Formula & Symmetry & Theory & Heat of formation [eV per atom] \\
\hline
Ag$_2$In$_3$ & P$\bar{3}$m1, No. 164 & vdW-DF2 & 0.02 \\
In$_3$CuCl$_4$ & I$\bar{4}$2m, No. 121 & HSE06 & -0.72 \\
NaH$_2$SI & Pmma, No. 51 & r2SCAN & -0.73 \\
Ga$_2$SbBi & I$\bar{4}$2d, No. 122 & PBEsol & -0.03 \\
Ta$_7$Cr & Cmmm, No. 65 & HSE06 & 0.14 \\
ordered Sr$_{0.5}$Ca$_{0.5}$Cd & Fm$\bar{3}$m, No. 225 & LDA & -0.36 \\
SrMg$_5$As$_4$ & P$\bar{3}$m1, No. 164 & rMS-RPBEl & -0.81 \\
ordered SnTe$_{0.5}$S$_{1.5}$ & R$\bar{3}$m, No. 166 & r2SCAN & -0.40 \\